Simulation summary

HSE06 hybrid DFT gives substitutional Bi neighboring a Ge vacancy (Bi_Ge–V_Ge) in Ge-I (at the measured lattice, charge 0, spin 1/2, about Cs symmetry, nucleus: Ge with 4 Ge at 2.45 to 2.48 Å, 4.2 Å from the atom with the most spin, mean of 2 alike) (remark: probably depends on the cell's size; sensitive to the k-mesh; rough, as it's sensitive to the k-mesh; the isotropic part lacks core polarization) a principal ⁷³Ge hyperfine value (smallest in size) of -2.03 MHz, a principal ⁷³Ge hyperfine value (middle in size) of -2.19 MHz and a principal ⁷³Ge hyperfine value (largest in size) of -6.47 MHz.